First-principles data

GeSe2 in the amorphous state, reaction Se-Se + CH3OH → Se-OCH3 + H-Se of one molecule with one Se-Se bond, at one 2.35 Å bond picked as typical, with the attacked Se bonded to 1 Se and 1 Ge, and the leaving Se to 1 Se and 1 Ge at an angle of 100° to the bond, in the product
functional: r2SCAN+rVV10
remark: a learned potential made the glass
distance from the attacked Se to the leaving Se: 3.99 Å
distance from the attacked Se to the molecule's O: 1.83 Å
distance from the molecule's O to the transferred H: 4.41 Å
distance from the leaving Se to the transferred H: 1.48 Å